Calculated properties

Within r2SCAN + Landauer transport, the asymmetric 46.4° grain boundary (12 -11 5)/(16 -3 -5) (Σ29) in bcc W (remark: this method missed its lab check) is found to have a specific resistance of 1.55 fΩ m², a mean electron reflectance with the (12 1̄1 5) grain as the incident side of 55.5 %, a mean electron reflectance with the (16 3̄ 5̄) grain as the incident side of 57.5 % and a Landauer–Büttiker conductance per unit area of 0.3656 ×10¹⁵ S/m².

the Al/Al via interface, fcc (111) on both sides, with 8 O atoms/nm² at the interface (bottom-up layer sequence, 0° between close-packed rows, leads aligned with one another) was studied in LAK + Landauer transport (remark: the same calculation in r2SCAN missed its lab check on sharp joins of pure metals; an idealized interface), where its specific resistance equals 0.883 fΩ m², its average probability of electron reflection equals 54.8 % and its Landauer–Büttiker conductance per unit area equals 0.6206 ×10¹⁵ S/m².

Within LAK + Landauer transport, the Σ83 (119)[1-10] symmetric tilt grain boundary in rock-salt TiN (remark: the same calculation in r2SCAN missed its lab check on pure metals' clean boundaries) is found to have a specific resistance of 1.70 fΩ m², an average probability of electron reflection of 66.2 % and a Landauer–Büttiker conductance per unit area of 0.3890 ×10¹⁵ S/m².

MnP-structured PtSi(010) on both sides of 7.5 Cl atoms per square nanometre (stacking from bottom to top, close-packed rows parallel) was studied in LAK + Landauer transport (remark: the same calculation in r2SCAN missed its lab check on sharp joins of pure metals; an idealized interface; a lower structure may exist), where its specific resistance equals 12.5 fΩ m², its average probability of electron reflection equals 84.2 % and its Landauer–Büttiker conductance per unit area equals 0.06725 ×10¹⁵ S/m².

Within PBEsol + Landauer transport, the a fault with a vector of about [0.58 -0.66 0.5], which began as the Rh-rich antiphase boundary on (2 1 0) with displacement vector 1/2[1 -1 1] in CsCl-type RhAl (remark: the same calculation in r2SCAN missed its lab check on pure metals' clean boundaries; it slid to another displacement vector as it relaxed) is found to have a specific resistance of 1.33 fΩ m², an average probability of electron reflection of 37.3 % and a Landauer–Büttiker conductance per unit area of 0.2803 ×10¹⁵ S/m².

the Σ57 (445)[1-10] symmetric tilt grain boundary in CsCl-type IrAl was studied in LAK + Landauer transport (remark: the same calculation in r2SCAN missed its lab check on pure metals' clean boundaries; may not be converged), where its specific resistance equals 9.62 fΩ m², its average probability of electron reflection equals 73.1 % and its Landauer–Büttiker conductance per unit area equals 0.07600 ×10¹⁵ S/m².

the Σ87 (11 -7 2)[11-2] symmetric tilt grain boundary in bcc Mo was studied in PBEsol + Landauer transport (remark: the same calculation in r2SCAN missed its lab check), where its specific resistance equals 0.815 fΩ m², its average probability of electron reflection equals 50.2 % and its Landauer–Büttiker conductance per unit area equals 0.6153 ×10¹⁵ S/m².

the Σ59 (7-13)[11-2] symmetric tilt grain boundary in fluorite CoSi2 was studied in LAK + Landauer transport (remark: the same calculation in r2SCAN missed its lab check on pure metals' clean boundaries; a lower structure may exist), where its specific resistance equals 2.08 fΩ m², its average probability of electron reflection equals 62.3 % and its Landauer–Büttiker conductance per unit area equals 0.2990 ×10¹⁵ S/m².

Within r2SCAN + Landauer transport, Si substituting for Ti at the asymmetric 82° grain boundary (-1 3 -2)/(-1 0 1) in C54 TiSi2 (lowest arrangement found, 9.93 antisite atoms per nm², with a the shortest axis and c the longest) (remark: this method missed its lab check on pure metals' clean boundaries; a lower structure may exist) is found to have a specific resistance of 3.39 fΩ m², a mean electron reflectance with the (1̄ 3 2̄) grain as the incident side of 68.0 %, a mean electron reflectance with the (1̄ 0 1) grain as the incident side of 68.8 % and a Landauer–Büttiker conductance per unit area of 0.2014 ×10¹⁵ S/m².

CsCl-structured NiAl(110) on both sides of 6.9 O atoms per square nanometre (stacking from bottom to top, close-packed rows parallel) was studied in LAK + Landauer transport (remark: the same calculation in r2SCAN missed its lab check on sharp joins of pure metals; an idealized interface), where its specific resistance equals 1.83 fΩ m², its average probability of electron reflection equals 65.2 % and its Landauer–Büttiker conductance per unit area equals 0.3568 ×10¹⁵ S/m².

Within r2SCAN + Landauer transport, the C11b MoSi2(110) / about 10 Å of melt-quenched TiN / C11b MoSi2(110) junction (average of 3 small cells, bottom to top, close-packed directions parallel) (remark: this method missed its lab check on sharp joins of pure metals; a learned potential made the glass; sensitive to the cell, as the crystal has few channels) is found to have a specific resistance of 20.4 fΩ m².

the Ru-on-Al point defect in the 52.2° asymmetric (3 4̄ 0)//(2 1̄1 10) Σ75 grain boundary of RuAl (CsCl structure) (5.99 antisite defects per nm², lowest-energy structure found) was studied in LAK + Landauer transport (remark: the same calculation in r2SCAN missed its lab check on pure metals' clean boundaries; without spin, though a magnetic state lies lower), where its specific resistance equals 1.80 fΩ m², its mean electron reflectance with the (3 4̄ 0) grain as the incident side equals 70.9 %, its mean electron reflectance with the (2 1̄1 10) grain as the incident side equals 71.0 % and its Landauer–Büttiker conductance per unit area equals 0.3940 ×10¹⁵ S/m².

the hcp/hcp Ti/Ru (0001) heterointerface (lowest in energy among 3 small supercells, in bottom-up order, commensurate at 13:16 surface cells, at most 1.1% strain, 14° relative rotation of close-packed rows, roughly 50% of atoms randomly interchanged between the two interfacial monolayers) was studied in PBEsol + Landauer transport (remark: the same calculation in r2SCAN missed its lab check on sharp joins of pure metals; the mixing is imposed, and needn't be stable; may not be converged), where its specific resistance equals 2.16 fΩ m², its average reflection probability R for electrons incident from the lower Ti side equals 53.9 %, its mean electron reflection probability for incidence from the upper Ru equals 81.5 % and its Landauer–Büttiker conductance per unit area equals 0.3128 ×10¹⁵ S/m².

the Σ5 (670)/(9-20)[001] asymmetric tilt grain boundary in fcc Ir was studied in r2SCAN + Landauer transport (remark: this method missed its lab check; may not be converged), where its specific resistance equals 0.642 fΩ m², its mean electron reflectance with the (670) grain as the incident side equals 56.4 %, its mean electron reflectance with the (92̄0) grain as the incident side equals 56.7 % and its Landauer–Büttiker conductance per unit area equals 0.8807 ×10¹⁵ S/m².

the fcc Ir(111) / Si-terminated fluorite NiSi2(111) junction (bottom-up sequence, lattice matching 13:7 (surface cells), largest strain 1.4%, in-plane rotation of close-packed rows 5° per successive crystal) was studied in PBEsol+SOC + Landauer transport (remark: the same calculation in r2SCAN missed its lab check on sharp joins of pure metals; an idealized interface), where its specific resistance equals 2.10 fΩ m², its average reflection probability R for electrons incident from the lower Ir side equals 82.0 %, its mean backscattering probability for electrons from the upper NiSi₂ equals 51.5 % and its Landauer–Büttiker conductance per unit area equals 0.3173 ×10¹⁵ S/m².

Within LAK + Landauer transport, the Si-terminated fluorite CoSi2(111) / 4 atomic planes of bcc W(110) / Si-terminated fluorite CoSi2(111) junction (films in order from the bottom, supercell of 8/15/8 surface cells, strained ≤ 3.4% to match, close-packed rows of each film at 5° then 5° to those of the film below, no misorientation between the two leads) (remark: the same calculation in r2SCAN missed its lab check on sharp joins of pure metals; an idealized interface) is found to have a specific resistance of 3.41 fΩ m², an average probability of electron reflection of 73.2 % and a Landauer–Büttiker conductance per unit area of 0.2148 ×10¹⁵ S/m².

Within LDA + Landauer transport, the O-decorated interface (2.8 O/nm²) between two C40 VSi₂(0001) crystals (stacking from bottom to top, close-packed rows parallel) (remark: the same calculation in r2SCAN missed its lab check on sharp joins of pure metals; an idealized interface; its magnetic state is unsure) is found to have a specific resistance of 1.78 fΩ m², an average probability of electron reflection of 43.9 % and a Landauer–Büttiker conductance per unit area of 0.2463 ×10¹⁵ S/m².

the rock-salt TiC(001) / hcp Ru(0001) junction (bottom-up sequence, lattice matching 10:15 (surface cells), largest strain 1.3%, in-plane rotation of close-packed rows 4° per successive crystal) was studied in r2SCAN + Landauer transport (remark: this method missed its lab check on sharp joins of pure metals; an idealized interface), where its specific resistance equals 5.68 fΩ m², its average reflection probability for electrons incident from the lower TiC equals 56.4 %, its mean electron reflection probability for incidence from the upper Ru equals 92.3 % and its Landauer–Büttiker conductance per unit area equals 0.1308 ×10¹⁵ S/m².

Within r2SCAN + Landauer transport, the TaN (213̄2) twin boundary (WC type) (remark: this method missed its lab check on pure metals' clean boundaries; sensitive to the cell, as the crystal has few channels) is found to have a specific resistance of 121 fΩ m², an average probability of electron reflection of 79.4 % and a Landauer–Büttiker conductance per unit area of 0.006563 ×10¹⁵ S/m².

the MoP (303̄5) twin boundary (WC type) was studied in PBEsol + Landauer transport (remark: the same calculation in r2SCAN missed its lab check on pure metals' clean boundaries), where its specific resistance equals 1.73 fΩ m², its average probability of electron reflection equals 55.9 % and its Landauer–Büttiker conductance per unit area equals 0.3232 ×10¹⁵ S/m².

Within PBEsol + Landauer transport, the C54 TiSi2(001) / 7.7 O atoms per nm² / bcc Mo(110) junction (listed from the bottom up, matched at 4:11 surface cells, strained by up to 2%, each crystal's close-packed rows turned from the last one's by 13°, with a the shortest axis and c the longest) (remark: the same calculation in r2SCAN missed its lab check on sharp joins of pure metals; an idealized interface; a lower structure may exist) is found to have a specific resistance of 3.18 fΩ m², an average reflection probability for electrons incident from the lower TiSi₂ of 58.5 %, a mean electron reflection probability for incidence from the upper Mo of 81.5 % and a Landauer–Büttiker conductance per unit area of 0.2202 ×10¹⁵ S/m².

Within r2SCAN + Landauer transport, the hcp Ru(0001) / B32 LiAl(110) junction (bottom-up sequence, lattice matching 14:3 (surface cells), largest strain 2.2%, in-plane rotation of close-packed rows 4° per successive crystal) (remark: this method missed its lab check on sharp joins of pure metals; an idealized interface; sensitive to the cell, as the crystal has few channels; a lower structure may exist) is found to have a specific resistance of 15.8 fΩ m², an average reflection probability R for electrons incident from the lower Ru side of 97.0 %, a mean backscattering probability for electrons from the upper LiAl of 65.2 % and a Landauer–Büttiker conductance per unit area of 0.05121 ×10¹⁵ S/m².

the [001] symmetric tilt grain boundary Σ17(530) of fcc copper was studied in PBEsol + Landauer transport (remark: the same calculation in r2SCAN missed its lab check), where its specific resistance equals 0.135 fΩ m², its average probability of electron reflection equals 13.6 % and its Landauer–Büttiker conductance per unit area equals 1.006 ×10¹⁵ S/m².

the metal/barrier/metal stack of fcc Cu(111), 4 atomic planes of NaCl-structure TiC(001), and fcc Cu(111) (films in order from the bottom, supercell of 5/3/5 surface cells, strained ≤ 1.8% to match, close-packed rows of each film at 14° then 14° to those of the film below, no misorientation between the two leads) was studied in LAK + Landauer transport (remark: the same calculation in r2SCAN missed its lab check on sharp joins of pure metals; an idealized interface), where its specific resistance equals 8.62 fΩ m², its average probability of electron reflection equals 90.6 % and its Landauer–Büttiker conductance per unit area equals 0.1051 ×10¹⁵ S/m².

the fcc Cu(111) / Pmmn Cu3Al(100) junction (listed from the bottom up, matched at 4:1 surface cells, strained by up to 1.1%, close-packed rows parallel) was studied in LAK + Landauer transport (remark: the same calculation in r2SCAN missed its lab check on sharp joins of pure metals; an idealized interface), where its specific resistance equals 0.269 fΩ m², its average reflection probability R for electrons incident from the lower Cu side equals 23.9 %, its mean backscattering probability for electrons from the upper Cu₃Al equals 21.5 % and its Landauer–Büttiker conductance per unit area equals 0.8416 ×10¹⁵ S/m².

Within PBEsol + Landauer transport, the fcc Rh(111) / 4 atomic planes of fcc Ir(111) / fcc Rh(111) junction (listed from the bottom up, strained by up to 0.8%, close-packed rows parallel, the two leads aligned) (remark: the same calculation in r2SCAN missed its lab check on sharp joins of pure metals; an idealized interface; a lower structure may exist) is found to have a specific resistance of 0.0754 fΩ m², an average probability of electron reflection of 14.2 % and a Landauer–Büttiker conductance per unit area of 1.877 ×10¹⁵ S/m².

the fcc Al(111) / one sheet of graphene / fcc Al(111) junction (listed from the bottom up, matched at 3:4:3 surface cells, strained by up to 0.2%, each crystal's close-packed rows turned from the last one's by 30° then 30°, the two leads twinned, taking the sheet's zigzag rows) was studied in LAK + Landauer transport (remark: the same calculation in r2SCAN missed its lab check on sharp joins of pure metals; an idealized interface), where its specific resistance equals 58.7 fΩ m², its average probability of electron reflection equals 98.8 % and its Landauer–Büttiker conductance per unit area equals 0.01682 ×10¹⁵ S/m².

the Σ57 (558)[1-10] symmetric tilt grain boundary in bcc Ta was studied in PBEsol+SOC + Landauer transport (remark: the same calculation in r2SCAN missed its lab check; may depend on the cell's size), where its specific resistance equals 0.563 fΩ m², its average probability of electron reflection equals 49.8 % and its Landauer–Büttiker conductance per unit area equals 0.8835 ×10¹⁵ S/m².

the bcc Mo(110) / fcc Ir(111) junction (the lowest in energy of 3 small samples, listed from the bottom up, matched at 14:15 surface cells, strained by up to 1.1%, each crystal's close-packed rows turned from the last one's by 11°, with about 25% of the atoms exchanged at random between the two interfacial planes) was studied in r2SCAN + Landauer transport (remark: this method missed its lab check on sharp joins of pure metals; the mixing is imposed, and needn't be stable), where its specific resistance equals 0.976 fΩ m², its average reflection probability R for electrons incident from the lower Mo side equals 48.6 %, its mean electron reflection probability for incidence from the upper Ir equals 68.3 % and its Landauer–Büttiker conductance per unit area equals 0.5991 ×10¹⁵ S/m².

the C11b WSi₂ grain boundary (asymmetric, 50°, planes (3̄ 0 1)/(5̄ 1̄ 8)) was studied in LAK + Landauer transport (remark: the same calculation in r2SCAN missed its lab check on pure metals' clean boundaries; a lower structure may exist; sensitive to the cell, as the crystal has few channels), where its specific resistance equals 67.8 fΩ m², its mean electron reflectance with the (3̄ 0 1) grain as the incident side equals 89.9 %, its mean electron reflectance with the (5̄ 1̄ 8) grain as the incident side equals 90.9 % and its Landauer–Büttiker conductance per unit area equals 0.01333 ×10¹⁵ S/m².

the L12 Al3Sc(111) / 4 atomic planes of hcp Ti(0001) / L12 Al3Sc(111) junction (listed from the bottom up, matched at 1:4:1 surface cells, strained by up to 1%, close-packed rows parallel, the two leads aligned) was studied in LAK + Landauer transport (remark: the same calculation in r2SCAN missed its lab check on sharp joins of pure metals; an idealized interface), where its specific resistance equals 7.56 fΩ m², its average probability of electron reflection equals 80.4 % and its Landauer–Büttiker conductance per unit area equals 0.1064 ×10¹⁵ S/m².

OsAl (CsCl type) (1 0 0) APB, Al-rich, displacement vector 1/2[1 1̄ 1] was studied in r2SCAN + Landauer transport (remark: this method missed its lab check on pure metals' clean boundaries), where its specific resistance equals 2.86 fΩ m², its average probability of electron reflection equals 78.3 % and its Landauer–Büttiker conductance per unit area equals 0.2738 ×10¹⁵ S/m².